crystal	symmetry	system	method	work function [eV]
Sc<sub>5</sub>Rh<sub>2</sub>Al<sub>4</sub>	Pbam, no. 55	(1 3 0) facet	DFT-r2SCAN	3.90